DFT results

ωB97M(2) with measured sublimation enthalpies run on reaction Mo((CH3)3CN)2Cl2(g) → Mo(s) + 2 CH3C(CH2)CH3(g) + N2(g) + 2 HCl(g) (remark: the same calculation in ωB97M-V missed its lab check) finished: 298 K reaction enthalpy = 1.77 eV
r²SCAN run on amorphous InGaZnO4, Ga atom (bonded to 4 O; to 5 O without the defect; 2.93 Å from the defect) at an O vacancy (charge +2; the missing O was bonded to 1 Ga and 3 Zn; nearest metals Zn at 2.1 Å, Zn at 2.6 Å, Zn at 2.7 Å, Ga at 2.9 Å and In at 3.5 Å) (remark: such values missed their lab check; a learned potential made the glass) finished: ⁷¹Ga C_Q = -25.4 MHz, quadrupolar asymmetry parameter ηQ = 0.30
r²SCAN run on Si3N4 in P63/m, β-Si3N4-type structure, in hydrostatic tension finished: stress under hydrostatic tension at 12% mean linear strain = 43.4 GPa, stress under hydrostatic tension at 13% mean linear strain = 43.9 GPa, stress under hydrostatic tension at 13.5% mean linear strain = 43.7 GPa
optB88-vdW//r2SCAN+rVV10 run on bare Co(0001), bis(ethylcyclopentadienyl)ruthenium adsorbed on a full inhibitor layer of ethanol (bound by EtOH → C2H5O* + ½ H2; 5.4 per nm²), less one molecule per cell,, 1.47 nm² cell (remark: not checked against measurements; the reference layer relaxed to a lower form) finished: E_ads of the molecule (negative = bound) = -0.77 eV
rev-vdW-DF2 run on reaction Al(dmap)(CH3)* → Al(CH3)* + dmap* on Cu(111), dmap: 1-dimethylamino-2-propoxide (remark: this method puts whole depositions too far uphill) finished: reaction energy for separately adsorbed reactants and products = 1.04 eV
HSE06 run on N on O's site with added F near the interface of amorphous SiO2 on amorphous InGaZnO4 (model 2), 3.5 angstroms inside the InGaZnO4 (amorphous) from interface 1 (remark: one site in one model; a metastable level; the glass itself may hold the carrier; a lower electronic state wasn't relaxed; includes a wider rearrangement of the stack; an unsure charge correction; this method missed its lab check) finished: E(+3/+2) − EV, with EV of amorphous InGaZnO4 = 2.40 eV, E(+2/+1) − EV, with EV of amorphous InGaZnO4 = 1.92 eV
r²SCAN run on zinc telluride (ZnTe) in F-43m, (111) intrinsic stacking fault, 2% in-plane biaxial tension (strain) finished: expansion normal to the fault plane = 0.046 Å, electron potential-energy step across the fault, towards the cation face = -0.009 eV
r2SCAN+rVV10 with HSE06 band edges run on ordered GeSe0.75S0.25 in P-1, point defect B_Ge, ordered alloy phase, Wyckoff 2i, CN = 3 (Se), d_avg = 2.55 Å, growth giving the lowest defect E_f, element-referenced chemical potentials B: -0.38 eV, Ge: 0 eV (remark: not checked against measurements) finished: formation energy at the VBM for charge state +1 = 1.09 eV, formation energy at the VBM for charge state -1 = 3.06 eV, formation energy with the Fermi level at midgap = 1.81 eV